Computed values

Pd8Al2Si (C2/m); r²SCAN; colour CIELAB (L*) 80; colour CIELAB (a*) -1; colour CIELAB (b*) 6; colour CIELAB (C*) 6
hexagonal Ti4AuAlN2 (P-6m2, No. 187); r²SCAN; colour CIELAB (L*) 77; colour CIELAB (a*) -1; colour CIELAB (b*) -1; colour CIELAB (C*) 1